DFT results

PBEsol gives Ca₆ZrSe₈ [Fm3̄m] (+1.2% biaxial strain in the (111) plane) (remark: without LO-TO splitting) a highest Γ-point phonon frequency of 257 cm^-1.

r2SCAN+D3(BJ) gives Ca₂LaN₂ [R3̄m] a density of states within about 0.2 eV of the Fermi energy of 0.161 states/eV per atom.

HSE06 predicts that NbTiGe₂ [P2/m] (on the lattice of HfTiGe2) has a density of states within about 0.2 eV of the Fermi energy of 0.420 states/eV per atom and an average electron speed at the Fermi level of 4.977 10⁵ m/s.

PBEsol gives CrB-type YGe [Cmcm] (-2.4% uniaxial strain along [100]) (remark: without LO-TO splitting) a highest Γ-point phonon frequency of 215 cm^-1.

PBEsol gives L12 MnZn₃ (remark: not the ground state) a minimum optical phonon frequency ω_min at the Γ point (imaginary modes negative) of 155.6 cm^-1.

HSE06 gives Ir₂PtNiAl₂ [P4mm] a computed band-gap energy of 0.00 eV.

r2SCAN predicts that Ti2CAs [R3m] (remark: doubtful) has a Drude plasma frequency for light polarized along c of 4.987 eV and a ρ0λ along c of 8.180 10⁻¹⁶ Ω m².

LDA gives FeNbF₆ [Fm3̄m] (-1% biaxial strain in the (001) plane) a net magnetization of 0.38 μB per atom.

MACE-MPA-0 (machine-learned potential) predicts that CaZn₃Te₄ [Pm] (remark: without LO-TO splitting) has a highest Γ-point phonon frequency of 208 cm^-1.

DSH predicts that CsLiS [R3̄m] has a computed band-gap energy of 2.86 eV.

r2SCAN predicts that BaTaBiO₆ [P312] has a minimum optical phonon frequency ω_min at the Γ point (imaginary modes negative) of 62.40 cm^-1, a ⟨ε∞⟩ of 4.175, an isotropically averaged refractive index n(λ → ∞) of 2.043 and a signed birefringence (nε − nω) of -0.410.

r2SCAN-L predicts that Pb₄HgS₃Se₂ [I4mm] has an E_form of -0.55 eV/atom.

PBEsol predicts that Zr₄AgAl₃ [Pmmm] has a density of states within about 0.2 eV of the Fermi energy of 0.772 states/eV per atom, a G_VRH of 40.83 GPa, an E_Hill of 109.2 GPa, a Poisson's ratio νH in the Hill approximation of 0.337, a longitudinal sound velocity vl (polycrystalline) of 5.226 km/s and a transverse sound velocity vt of the polycrystalline aggregate of 2.590 km/s.

PET-OMat-S (machine-learned potential) gives IrPt₃ [Pm3̄m] a V/N of 15.4 Å3/atom.

PBEsol predicts that wurtzite GaP [P6₃mc] has a minimum optical phonon frequency ω_min at the Γ point (imaginary modes negative) of 73.61 cm^-1.

HSE06 gives Co₂Sn₃Pb [Fmm2] an E_form of 0.28 eV/atom.